formula; symmetry; method; theoretical density [g/cm³]; decomposition energy ΔE_d (compound minus competing phases) [meV atom⁻¹]; atomization energy per atom [eV per atom]
Be3B2O3N2; Cmc21; DFT-PBE; 3.16; 101; 6.40